Simulation summary

MgSiCo₂ in Fm3̄m
functional: LDA
E_f: -0.41 eV atom⁻¹

CaCdPH in P6₃mc
functional: PBEsol
E_f: -0.61 eV atom⁻¹

Cd5MnPt6 in Immm
functional: r²SCAN+rVV10
remark: doubtful: it includes the strain energy of another functional's geometry
E_f: -0.45 eV atom⁻¹

NbRu₆Si₅ in Cmmm
functional: mBEEF
remark: doubtful: it includes the strain energy of another functional's geometry
E_f: -0.60 eV atom⁻¹

SrTaH₇ in P2₁/m
functional: r²SCAN+rVV10
remark: doubtful: it includes the strain energy of another functional's geometry
E_f: -0.24 eV atom⁻¹

La₂Ni₃MnSi₄ in P4̄m2
functional: r2SCAN
E_f: -0.74 eV atom⁻¹

SrIrNi in Imma
functional: SevenNet-0 (machine-learned potential)
E_f: -0.12 eV atom⁻¹

Rb₂AuBi in Cmcm
functional: PET-OMat-S (machine-learned potential)
E_f: -0.42 eV atom⁻¹

GeSi₈C in R3m
functional: PBEsol
E_f: 0.20 eV atom⁻¹

RuVMo2N2 in Amm2
functional: SCAN+rVV10
remark: doubtful: it includes the strain energy of another functional's geometry
E_f: -0.28 eV atom⁻¹

Ca₈BiSbTe₄Br₂ in C222
functional: vdW-DF-cx
remark: doubtful: it includes the strain energy of another functional's geometry
E_f: -1.66 eV atom⁻¹

Zr₂MnIn in P4/mmm
functional: RPA@PBEsol
remark: doubtful: it includes the strain energy of another functional's geometry
E_f: -0.24 eV atom⁻¹

La₂IrO₅ in I4/m
functional: PBEsol
E_f: -2.54 eV atom⁻¹

TiCuB in Cmcm
functional: r²SCAN-L
E_f: -0.59 eV atom⁻¹

AuZnAs in P-43m
functional: MACE-MPA-0 (machine-learned potential)
E_f: 0.00 eV atom⁻¹

SiW₂AlC₂ in P6₃/mmc
functional: SevenNet-l3i5 (machine-learned potential)
E_f: 0.32 eV atom⁻¹